DFT results

Task: estimate the r2SCAN+rVV10, against HSE06's band edges result for a substitutional copper impurity at the cadmium site (CuCd) in Cd3BeSe4 in P-43m.
Answer: acceptor CTL w.r.t. VBM 1.42 eV and deepest defect energy level (above the VBM or below the CBM, whichever is closer) 0.70 eV

Q: What does r2SCAN, against HSE06's band edges give for a substitutional tin impurity at the tellurium site (SnTe) in CuZn2GaTe4 in I-42m?
A: The acceptor CTL w.r.t. VBM is 0.62 eV and the deepest defect energy level (above the VBM or below the CBM, whichever is closer) is 0.62 eV.

Task: estimate the r2SCAN, against HSE06's band edges result for a substitutional indium impurity at the silicon site (InSi) in 6H-silicon carbide in P6_3mc.
Answer: acceptor CTL w.r.t. VBM 0.93 eV and deepest defect energy level (above the VBM or below the CBM, whichever is closer) 0.93 eV

Q: What does a hydrogen-like model (on r2SCAN+rVV10's band mass) give for a substitutional indium impurity at the tin site (InSn) in ordered MgSnAs0.5P1.5 in C2 (remark: a hydrogen-like estimate)?
A: The acceptor CTL w.r.t. VBM is 0.06 eV and the deepest defect energy level (above the VBM or below the CBM, whichever is closer) is 0.06 eV.

Q: What does r2SCAN+rVV10, against HSE06's band edges give for a substitutional vanadium impurity at the arsenic site in Ge2As2Se5 in P-3m1?
A: The acceptor CTL w.r.t. VBM is 0.18 eV and the deepest defect energy level (above the VBM or below the CBM, whichever is closer) is 0.18 eV.

Q: What does r2SCAN, against HSE06's band edges give for a substitutional manganese impurity at the tantalum site (MnTa) in BaTa6O16 in Amm2?
A: The acceptor CTL w.r.t. VBM is 0.66 eV and the deepest defect energy level (above the VBM or below the CBM, whichever is closer) is 1.41 eV.

Q: What does r2SCAN+rVV10, against HSE06's band edges give for interstitial N in Ag2CdGeTe3Se in Cm?
A: The acceptor CTL w.r.t. VBM is 0.62 eV and the deepest defect energy level (above the VBM or below the CBM, whichever is closer) is 0.01 eV.

Task: estimate the r2SCAN, against HSE06's band edges result for a fluorine interstitial defect (F_{i}) in zinc oxide (ZnO).
Answer: acceptor CTL w.r.t. VBM 0.90 eV and deepest defect energy level (above the VBM or below the CBM, whichever is closer) 0.90 eV

Q: What does r2SCAN, against HSE06's band edges give for a substitutional arsenic impurity at the sulfur site (AsS) in Cu2ZnIn2S5 in Cm?
A: The acceptor CTL w.r.t. VBM is 0.73 eV, the deepest defect energy level (above the VBM or below the CBM, whichever is closer) is 0.43 eV, the defect emission peak energy is 0.59 eV and the classical carrier capture barrier ΔE_b is 0.67 eV.

Task: estimate the r2SCAN+rVV10, against HSE06's band edges result for a substitutional tin impurity at the selenium site (SnSe) in molybdenum sulfide selenide (MoSeS) in P-3m1.
Answer: acceptor CTL w.r.t. VBM 0.42 eV, deepest defect energy level (above the VBM or below the CBM, whichever is closer) 0.48 eV, defect emission peak energy 0.71 eV and classical carrier capture barrier ΔE_b 1.11 eV

Q: What does r2SCAN+rVV10, against HSE06's band edges give for a substitutional zinc impurity at the scandium site (ZnSc) in Ba3ScBi3 in Cmce?
A: The acceptor CTL w.r.t. VBM is 0.24 eV, the deepest defect energy level (above the VBM or below the CBM, whichever is closer) is 0.24 eV, the defect emission peak energy is 0.80 eV and the classical carrier capture barrier ΔE_b is 0.81 eV.

Q: What does r2SCAN+rVV10, against HSE06's band edges give for a germanium-on-sulfur antisite defect (GeS) in PdGeS3 in C2/m?
A: The acceptor CTL w.r.t. VBM is 1.95 eV and the deepest defect energy level (above the VBM or below the CBM, whichever is closer) is 0.28 eV.